HISS run on Ti12Zr6O (space group R-3m), (0001) surface plane, t_film = 9.6 Å (remark: doubtful: it includes the strain energy of another functional's geometry) finished: surface energy = 2.34 J/m^2
hybrid DFT (HSE06) run on Ag2GeSTe2 (space group Cmc21), (100) surface plane, t_film = 13.0 Å finished: surface energy = 0.07 J/m^2
PET-OMat-S (machine-learned potential) run on Ni5ZrB2 (space group Immm), (100) surface plane, t_film = 8.4 Å finished: surface energy = 2.33 J/m^2
hybrid DFT (HSE06) run on InZr4Sc (space group Cmmm), (010) surface plane, t_film = 14.1 Å (remark: doubtful: it includes the strain energy of another functional's geometry) finished: surface energy = 2.13 J/m^2
HISS run on Zn2Cu4Y (space group I4/mmm), (100) surface plane, t_film = 15.9 Å (remark: doubtful: it includes the strain energy of another functional's geometry) finished: surface energy = 1.38 J/m^2
SevenNet-0 (machine-learned potential) run on Rh3V2Mg (space group P4/mmm), (110) surface plane, t_film = 8.0 Å finished: surface energy = 1.87 J/m^2
DFT (PBEsol) run on AuCs5As2 (space group R-3m), (11-20) surface plane, t_film = 12.3 Å finished: surface energy = 0.23 J/m^2
hybrid DFT (HSE06) run on Ga3RhSc4 (space group P4/mmm), (110) surface plane, t_film = 9.3 Å (remark: doubtful: it includes the strain energy of another functional's geometry) finished: surface energy = 1.34 J/m^2
HISS+SOC run on NbWMo (space group C2/m), (001) surface, 9.0 Å film (remark: doubtful: it includes the strain energy of another functional's geometry) finished: surface energy = 3.51 J/m^2
r2SCAN+D3(BJ) run on MgBe2Te3 (space group Cc), (010) surface, 6.3 Å film finished: surface energy = 0.55 J/m^2
HSE12s run on CoPtGe (space group P3m1), (11-20) surface plane, t_film = 8.1 Å (remark: doubtful: it includes the strain energy of another functional's geometry) finished: surface energy = 0.40 J/m^2
r2SCAN+SOC run on BaPtZnIn (space group R3m), (11-20) surface, 4.5 Å film finished: surface energy = 0.73 J/m^2
PET-MAD-S 1.6 (machine-learned potential) run on RuCs2O2Cl4 (space group I4/mmm), (100) surface plane, t_film = 14.5 Å finished: surface energy = 0.13 J/m^2
DFT (r2SCAN) run on NiHfSc (space group Pnma), (001) surface plane, t_film = 3.8 Å finished: surface energy = 1.68 J/m^2
r2SCAN+rVV10 run on KCNS (space group Pbcm), (010) surface, 16.4 Å film (remark: doubtful: it includes the strain energy of another functional's geometry) finished: surface energy = 0.30 J/m^2
WC run on Ag6La5Sr (space group Cmmm), (010) surface plane, t_film = 8.0 Å (remark: doubtful: it includes the strain energy of another functional's geometry) finished: surface energy = 1.00 J/m^2